an O vacancy in amorphous InGaZnO4 (cooled at 3 K/ps), 168-atom sample no. 2 by DD-PBE0 + transition-state theory with r2SCAN prefactors (remark: a learned potential made the glass; not checked against measurements; corrected for the glass's own relaxation) → log10 defect diffusivity (cm²/s), 100 °C, EF at conduction band minimum, trapping at q = 0 -24.6, log10 defect diffusivity (cm²/s), 200 °C, EF at conduction band minimum, trapping at q = 0 -19.1, log10 defect diffusivity (cm²/s), 300 °C, EF at conduction band minimum, trapping at q = 0 -15.5, log10 defect diffusivity (cm²/s), 400 °C, EF at conduction band minimum, trapping at q = 0 -13.0